Q: What does r²SCAN+rVV10 give for the etch step (*N)3SiF + HF(g) + HF(g) → (*N)2SiF2 + *NH + HF(g) (HF breaking the Si-N back bond, with a second HF as the proton's relay) on a-Si<sub>3</sub>N<sub>4</sub> slab carrying 4.3 F and 4.3 NH per nm² of surface (at the Si that starts bonded to F at 1.58, N at 1.73, N at 1.77 and N at 1.80 Å, whose 1.80 Å bond breaks, 1.16 nm² cell) (remark: not checked against measurements; one patch of a glass that a learned potential made; one site of one small amorphous model; the surface is metastable, as it has a lower form)?
A: The coadsorption energy E<sub>coads</sub> of both reactant molecules (negative = bound) is -1.18 eV.